Calculated properties

| crystal | symmetry | system | functional | remark | result |
|---|---|---|---|---|---|
| rhombohedral InAl53N54 | R3, rhombohedral | - | r²SCAN | - | atomic volume 10 A^3/atom |
| CuGePTe | R3m | (01-12) surface | RPBE | relaxed again to a volume 8% larger than its try's | RPBE adsorption energy of CO -0.53 eV; RPBE adsorption energy of COOH -0.77 eV; ΔE_CO* − ΔE_COOH* calculated with RPBE 0.24 eV |
| monoclinic Ag2Te3S | Cc, monoclinic | - | HSE | - | computed energy gap 0.4 eV |
| tetragonal Sc2SnO2 | I4/mmm, tetragonal | - | r²SCAN | - | density 4.68 g/cm³; signed distance to the hull of all other phases (positive above) 82 meV/atom; cohesive energy 6.08 eV atom⁻¹; D(E_F) 0.17 per eV per atom |
| tetragonal LaIr2Ge2(1 0 1) surface | P4/nmm, tetragonal | - | r2SCAN+rVV10 | - | surface energy γ 1.7 J m⁻² |
| triclinic Ag18RhN6Se5O18 | P1, triclinic | - | HSE | - | computed energy gap 0.9 eV |
| triclinic BaSr7Cr8O32(1 1 1) surface | P1, triclinic | non-spin-polarized | r²SCAN | - | surface energy γ 0.4 J m⁻² |
| orthorhombic Rb2CdGeSe4 | Fddd, orthorhombic | - | r²SCAN | - | net magnetic moment μ 0.0 μB/atom |